With MACE-MPA-0 (machine-learned potential), we obtain for AuNi3Sn3 (Cm, no. 8) (remark: without LO-TO splitting) a top zone-centre optical mode of 221 1/cm.